rev-vdW-DF2 run on Ru(cyclo[C(CH(CH3)2)CHCHC(CH2)CHCH]) adsorbed on Ru(0001) finished: shortest adsorbate-surface Ru-Ru bond length = 2.36 angstrom, closest C(ads)–Ru(surf) contact = 2.15 angstrom, adsorbate Ru–C bond length = 2.10 angstrom, longest C-C bond length in the adsorbate = 1.54 angstrom